Computed values

compound; symmetry; theory; spin magnetic moment of W [Bohr magnetons]
WCl4; C2/m, no. 12; vdW-DF-cx; 0.00
monoclinic WO2; -; vdW-DF2; 0.00
W18O49; P2/m; PBEsol; 0.00